{"compound": "TiAs2O6Cl2", "space_group": "P-3", "method": "rVV10", "c33 [GPa]": 16.95, "c44 [GPa]": 8.69, "Poisson's ratio from the Hill-averaged bulk and shear moduli": 0.135}
{"compound": "SrMg2TeO6", "space_group": "R-3", "method": "GGA-PBEsol", "c33 [GPa]": 251.6, "c44 [GPa]": 63.50, "Poisson's ratio from the Hill-averaged bulk and shear moduli": 0.263, "longitudinal sound velocity vl (polycrystalline) [km s⁻¹]": 6.853, "S-wave velocity of the polycrystalline material [km s⁻¹]": 3.887, "θD from elastic constants [K]": 551.3}